Computed values

Q: What does LAK on r2SCAN geometries give for an O atom (bonded to 1 In and 3 Ga; 3.41 Å from the defect) at an O vacancy holding one H (charge -1; as H on metal; the missing O was bonded to 1 In, 1 Ga and 2 Zn; nearest metals Zn at 1.7 Å, Ga at 2.0 Å, Zn at 2.3 Å, In at 2.5 Å and Zn at 3.2 Å) in amorphous InGaZnO4 of low density (4.75 g/cm³) (remark: such values missed their lab check; a learned potential made the glass; it may ionize in a larger cell; metals trap two of the electrons, and in HSE06 such forms are almost never as stable as charge +1; the sign means little, as η is near 1)?
A: The oxygen-17 quadrupolar coupling C_Q is 3.10 MHz.